Simulation summary

When Nd5NSe4 (R-3m) is calculated with DFT (r2SCAN) (remark: 4f moments left out), the net magnetic moment μ is 0.00 μB/atom. When RbHf3TiN5 (#166) is calculated with DFT (r2SCAN), the shear elastic modulus is 106 GPa and the modulus of elasticity is 265 GPa. When the (01-11) surface of HfCu2As2 (P-3m1) is calculated with DFT (r2SCAN), the WF is 4.29 eV. We ran DFT (r2SCAN) on Ag7ZnMnGa7O8S8 (P1) and found that its net magnetic moment μ is 0.00 μB/atom. When AgBiI4 (#13) is calculated with r2SCAN+D4, the interlayer sliding barrier is 1.00 meV/Å². When TbTiSi (P4/nmm) is calculated with DFT (r2SCAN), the shear elastic modulus is 58 GPa and the modulus of elasticity is 144 GPa. We ran DFT (r2SCAN) on the H(i) defect in LiScTe2 (#156) and found that its E_b of one added H atom is -1.44 eV, its relaxation volume Ω_rel of an interstitial hydrogen atom is 2.9 Å3 and its net cell magnetic moment change ΔM for one added H atom is 1 Bohr magnetons. When CsHfReN4 (Pna21) is calculated with hybrid DFT (HSE06), the calculated minimum direct energy gap is 3.00 eV. When Y3NTe3 (11-1) (#14) is calculated with r2SCAN+rVV10, the surface energy per unit area is 0.74 J/m². When YCuO2 (#59) is calculated with r2SCAN+U, the density is 5.77 g cm⁻³ and the formation energy with respect to competing phases is 157 meV atom⁻¹. We ran r2SCAN+rVV10 on HgIn6Te4 (010) (#2) and found that its surface energy per unit area is 0.39 J/m². We ran r2SCAN0 on AgAl7F24 (#2) and found that its formation energy from the elements is -3.60 eV atom⁻¹. We ran DFT (r2SCAN) on Tl4V2O7 (#164) and found that its density is 7.21 g cm⁻³, its formation energy with respect to competing phases is -16 meV atom⁻¹ and its cohesive energy E_c is 4.76 eV atom⁻¹. As measured, Tl4V2O7 (phase not stated) has a density of 8.21 g/cm³ (292 K). We ran hybrid DFT (HSE06) on Ag7ZnGa7RhTe4S12 (#1) and found that its calculated energy gap is 1.22 eV. When Sc2Hf2TaSi3 (111) (#63) is calculated with DFT (PBEsol), the surface energy per unit area is 1.98 J/m². We ran r2SCAN+rVV10 on the (10-1) surface of (CO2)(TeF6)2 (C2/m) and found that its surface energy per unit area is 0.11 J/m². When RhBiSb (100) (#14) (sites: 1) is calculated with RPA, on RPBE's structures, the oxygen adsorption energy in the random phase approximation is 1.14 eV, the RPA adsorption energy of OH is 0.53 eV and the RPA relative adsorption energy E_ad(O) − E_ad(OH) is 0.62 eV. We ran DFT (r2SCAN) on Zn2OH(OH) (#36) and found that its shear elastic modulus is 15 GPa and its modulus of elasticity is 40 GPa. When CaMg2Pt (#62) is calculated with DFT (r2SCAN), the net magnetic moment μ is 0.00 μB/atom. We ran a fit to the RPA's screening (on r2SCAN's bands) on GeSi3C4 (I-42m) and found that its screening parameter μ is 1.44 Å⁻¹. We ran DFT (r2SCAN) on Mg2RhBeB5 (#55) and found that its density is 4.05 g cm⁻³, its formation energy with respect to competing phases is 128 meV atom⁻¹, its cohesive energy E_c is 5.03 eV atom⁻¹ and its density of states at the Fermi level is 0.15 per eV per atom. We ran DFT (r2SCAN) on Sc2Ru3Sn2 (#139) and found that its atomic volume is 17.6 A^3/atom. We ran DFT (r2SCAN) on Y3Ni2Cu9 (#71) and found that its atomic volume is 15.2 A^3/atom. We ran r2SCAN+rVV10 on Zn3GaAl5Se10S2 (C2) and found that its net magnetic moment μ is 0.00 μB/atom. When RbZn7Sc15HfO32 (#8) is calculated with r2SCANh, the atomic volume is 12.2 A^3/atom. We ran DFT (r2SCAN) on Ni8SiSe15 (#8) and found that its bulk modulus is 80 GPa. When CsPt3Ga4 (#166) is calculated with r2SCAN+rVV10, the density is 9.50 g cm⁻³, the formation energy with respect to competing phases is 125 meV atom⁻¹, the cohesive energy E_c is 4.36 eV atom⁻¹ and the density of states at the Fermi level is 0.38 per eV per atom. We ran hybrid DFT (HSE06) on Y23AgAl8O48 (#1) and found that its calculated energy gap is 2.14 eV. We ran r2SCAN, over all directions on HgTe (#154) and found that its effective mass of electrons is 0.32 m_0. As measured, HgTe (F-43m) has an electron mass of 0.029 m_e (5.1e+17 carriers per cm³, 300 K, at Fermi level, degenerate n-type, transverse magnetic field thermopower). We ran DFT (PBEsol) on HfTa2B2C2 (P-6m2) and found that its bulk modulus is 305 GPa. We ran DFT (PBEsol) on Ti3WC4 (#194) and found that its bulk modulus is 302 GPa. We ran DFT (r2SCAN) on Sc8Ta8N16H (#187) (nonmagnetic calculation) and found that its atomic volume is 10.5 A^3/atom.